{"formula": "Sc3As2S", "sg": "Immm", "case": "(010) surface, 8.0 Å film", "xc": "r²SCAN", "average distance from each atom to its closest neighbor [Å]": 2.627, "vertical distance between the film's topmost and bottommost nuclei [Å]": 5.660, "minimum nearest-neighbour distance [Å]": 2.546}